First-principles data

MACE-MPA-0 (machine-learned potential) gives Pb2Ge3C [P3m1] a lowest optical-branch frequency at the BZ center (negative for an imaginary mode) of 30.14 cm^-1.
PET-OMat-S (machine-learned potential) predicts that HfPd2In [P4/mmm] (-0.75% uniaxial strain along [100]) has a lowest optical-branch frequency at the BZ center (negative for an imaginary mode) of 79.27 cm^-1.
PET-MAD-S 1.6 (machine-learned potential) predicts that ordered Mg0.25Cd0.75Se0.25Te0.75 [Amm2] has a lowest optical-branch frequency at the BZ center (negative for an imaginary mode) of 29.31 cm^-1.
PBEsol gives NiAl3 [Pmmm] (-0.8% isotropic strain within the (001) plane) a lowest optical-branch frequency at the BZ center (negative for an imaginary mode) of 133.8 cm^-1.